Simulation summary

At the DFT-HSE06 level, Ag5Cu3(100) surface in C2/m (9.0 Å thin film) shows a work function of 4.15 eV.
At the DFT-HSE06 level, Sr2YAsO6 in R-3 shows a computed widest gap near the Fermi level of 5.742 eV and a computed gap between filled and empty levels of 5.742 eV.
According to PBEsol+DMFT, Fe3Co2Pt4Ni(110) surface in Pmm2 (4.3 Å thin film) has a computed band gap of 0.00 eV.
At the DFT-PBEsol level, AgGa2AsSeS in C222_1 shows a density of 5.292 g/cm³, a mean distance to the nearest neighbour of 2.392 Å, a lattice constant a of 5.555 Å, a lattice constant b of 17.67 Å, a lattice constant c of 5.540 Å and a mean distance from Se to its 4 nearest neighbours of 2.540 Å.
At the rVV10 level, In2Ga4Te3S3 in Cm shows a formation energy of -0.46 eV per atom.
According to WC, the (010) surface of TiSiGe in Fdd2 (10.8 Å film) (remark: doubtful: it includes the strain energy of another functional's geometry) has a surface energy of 1.96 J/m².
At the PET-MAD-S 1.6 (machine-learned potential) level, TaW3Mo4(010) surface in Immm (8.9 Å thin film) shows a surface energy of 3.15 J/m².
At the SG4 level, TiAl2(010) surface in Pmmn (3.7 Å thin film) (remark: doubtful: it includes the strain energy of another functional's geometry) shows a surface energy of 1.75 J/m².